| Formula | Symmetry | Case | Method | Remark | Result |
|---|---|---|---|---|---|
| gaseous BMe2(CH2SiMe3) | - | name: dimethyl(trimethylsilylmethyl)borane | binary-encounter-Bethe (BEB) theory on G0W0 levels//ωB97X-D3(BJ) | not checked against measurements | total electron-impact ionization cross section at 100 eV 23.8 Å²; total electron-impact ionization cross section at 200 eV 18.4 Å²; total electron-impact ionization cross section at 500 eV 10.5 Å²; total electron-impact ionization cross section at 1000 eV 6.32 Å² |
| monoclinic HfO2 | P21/c | N on O's site next to Ti on Hf's site, charge +2, spin 1/2, on the O site with 3 Hf at a mean 2.08 Å, about C1 symmetry | DD-PBE0 on HSE06 geometries | - | net spin on all the Hf atoms 0.01 electrons; net spin on all the N atoms 0.79 electrons; net spin on all the O atoms 0.23 electrons; net spin on all the Ti atoms -0.04 electrons |
| gas-phase reaction MoO2(acac)2 + SiH(NH2)3 → MoH(O)(OSi(NH2)3)(acac)2 | - | second reactant: a molecular model of a hydride on nitride; surface modeled: silicon nitride; acac: acetylacetonate | PBE0-D3(BJ)//ωB97X-D3(BJ) | not checked against measurements; a species has a lower, rearranged form | reaction enthalpy at 298 K -37.3 kJ/mol |
| Ir(hfac)(CO)2/HCOOH thermal ALD process for Ir on Ir(211) | - | doses: 10 Pa for 2 s then 100 Pa for 10 s, with 5 s purges, hfac: hexafluoroacetylacetonate | a mean-field microkinetic model on r2SCAN+rVV10//rev-vdW-DF2 (worse than guessing on published processes) | this model missed its lab check; every site acts as a step edge in the model; the precursor already loosens a ligand as it lands; the model has no sink for the precursor's carbon, so any that stays limits growth | lowest temperature of the ALD window (scanned from 50 to 400 °C) 400 °C |